Computed values

4H-SiC (space group P63mc, No. 186), Si_{C}–Va_{C} pair, 4H polytype, charge -1, spin 1/2, on the quasi-cubic site of C and the quasi-cubic site of C, about C1 symmetry, nucleus: Si with 4 C at 1.87 to 1.89 Å, 3.17 Å from the atom with the most spin by r2SCAN on HSE06 geometries => local spin population from Voronoi analysis 0.004 electrons
monoclinic HfO2 (space group P21/c), Mg on Hf's site next to interstitial H, charge 0, spin 1/2, about C1 symmetry, nucleus: Hf with 7 O at 2.04 to 2.27 Å, 2.1 Å from the atom with the most spin by DD-PBE0 on HSE06 geometries (remark: this charge is never the stable one) => local spin population from Voronoi analysis -0.008 electrons
diamond cubic Si (space group Fd-3m), S on Si's site next to interstitial C, charge +1, spin 1/2, about Cs symmetry, nucleus: Si with 1 S at 2.26 Å and 3 Si at 2.32 to 2.38 Å, 3.25 Å from the atom with the most spin, mean of 2 alike by PBEsol on HSE06 geometries (remark: another electronic state than HSE06's) => local spin population from Voronoi analysis 0.013 electrons
sinoite (Si2N2O), C_{N}–Va_{O} pair, charge +2, spin 1/2, about C1 symmetry, nucleus: Si with 1 O at 1.62 Å, 2 N at 1.71 to 1.75 Å and 1 C at 1.80 Å, 1.8 Å from the atom with the most spin by r2SCAN on HSE06 geometries => local spin population from Voronoi analysis 0.012 electrons
α-quartz SiO2, point defect Au_{i}, charge 0, spin 1/2, about C1 symmetry, nucleus: Si with 4 O at 1.62 to 1.71 Å and 1 Au at 2.42 Å, 2.42 Å from the atom with the most spin by DFT-HSE06 (remark: this charge is never the stable one) => local spin population from Voronoi analysis 0.090 electrons, s-orbital spin population in the atom's PAW sphere 0.006 electrons, integrated p spin density inside the atomic PAW sphere 0.015 electrons, d contribution to the site's PAW-sphere spin magnetisation 0.011 electrons
β-Si3N4 (space group P63/m, No. 176), point defect C_{Si}, charge -1, spin 1/2, about C1 symmetry, nucleus: Si with 4 N at 1.72 to 1.75 Å, 2.72 Å from the atom with the most spin by PBEsol on HSE06 geometries (remark: this charge is never the stable one) => local spin population from Voronoi analysis 0.014 electrons